With r²SCAN, we obtain for Cu at the Au position (Cu_Au) in orthorhombic intermetallic AuAg2 [Fddd, no. 70] (1 in 8) a ΔE_sub of 0.54 eV.